DFT results

unsupported 5-cation-layer Hf0.5Zr0.5O2 (110) slab cleaved from the tetragonal P42/nmc phase, indexed on a 3.6 × 3.6 × 5.2 Å cell, Hf and Zr in alternate planes, bare; r²SCAN+rVV10 (remark: not checked against measurements); bulk energy of the parent phase with respect to monoclinic P21/c bulk: 94.9 meV per cation
a free-standing (111) film of 5 cation layers cut from non-polar orthorhombic (Pbcn) ZrO2, indexed on a 5.0 × 5.6 × 5.2 Å cell, with 2 × (O replaced by 2 F) on each face per 48 Å² cell; one-shot HSE06 on r²SCAN+rVV10 orbitals and geometries (remark: not checked against measurements); bulk energy of the parent phase with respect to monoclinic P21/c bulk: 108.6 meV per cation
isolated slab with 3 metal-atom layers built from bulk antipolar Pbca HfO2 in the (100) orientation, indexed on a 10.0 × 5.2 × 5.0 Å cell, bare; one-shot HSE06 on r²SCAN+rVV10 orbitals and geometries (remark: not checked against measurements); bulk energy of the parent phase with respect to monoclinic P21/c bulk: 56.9 meV per cation